Task: estimate the r2SCAN result for a dilute Hf solute in Zr5Sb3S (P63/mcm) (remark: it replaces Zr).
Answer: solution energy at the solubility limit 0.07 eV and volume change -1.3 Å³ per solute atom

Q: What does r2SCAN give for the (111) face of spinel Ni₃S₄ (Ni-terminated, with Ni and 3 S beneath)?
A: The work function is 4.36 eV.